Simulation summary

c-Si, rhodium at a substitutional site, minimum-energy configuration at every charge state; DD-r2SCAN; lowest principal elastic dipole moment at charge 0 (positive sign: defect expands the lattice): -5.5 eV; P2 (q = 0), elastic dipole tensor eigenvalue with P1 ≤ P2 ≤ P3 (positive for expansion): -4.7 eV; maximum eigenvalue of the elastic dipole tensor Pij for q = 0 (positive = expansive): 3.3 eV
4H-CSi, silver at the silicon position, minimum-energy configuration at every charge state; DD-r2SCAN (remark: not checked against measurements); lowest principal value of the defect elastic dipole, q = +1, Fermi energy at the valence-band maximum (expansion positive): 8.2 eV; P2 (principal elastic dipole components ordered P1 ≤ P2 ≤ P3, positive = expansive), q = +1, EF = E_VBM: 12.3 eV; P_max(q = +1, EF = E_VBM), largest eigenvalue of the elastic dipole tensor (positive = expansion): 15.7 eV
monoclinic HfO2 (P21/c), F on O's site next to N on O's site, in its lowest form at each charge; DD-r2SCAN (remark: the supercell may bias an open shell's anisotropy; unreliable, as a carrier is only weakly bound; not checked against measurements); lowest principal value of the defect elastic dipole, q = -1, Fermi energy at the valence-band maximum (expansion positive): 1.6 eV; P2 (principal elastic dipole components ordered P1 ≤ P2 ≤ P3, positive = expansive), q = -1, EF = E_VBM: 2.9 eV; P_max(q = -1, EF = E_VBM), largest eigenvalue of the elastic dipole tensor (positive = expansion): 11.3 eV
w-AlN, defect pair of a hydrogen interstitial defect and a nitrogen vacancy, minimum-energy configuration at every charge state; HSE06 hybrid DFT (remark: not checked against measurements); lowest principal value of the defect elastic dipole, q = -1, Fermi energy at the valence-band maximum (expansion positive): -0.8 eV; P2 (principal elastic dipole components ordered P1 ≤ P2 ≤ P3, positive = expansive), q = -1, EF = E_VBM: 3.8 eV; P_max(q = -1, EF = E_VBM), largest eigenvalue of the elastic dipole tensor (positive = expansion): 8.1 eV
θ-Al₂O₃ (C2/m), defect pair of an oxygen vacancy and silicon at the aluminum position, minimum-energy configuration at every charge state; DD-r2SCAN (remark: not checked against measurements); lowest principal value of the defect elastic dipole, q = -1, Fermi energy at the valence-band maximum (expansion positive): -10.7 eV; P2 (principal elastic dipole components ordered P1 ≤ P2 ≤ P3, positive = expansive), q = -1, EF = E_VBM: 0.1 eV; P_max(q = -1, EF = E_VBM), largest eigenvalue of the elastic dipole tensor (positive = expansion): 9.4 eV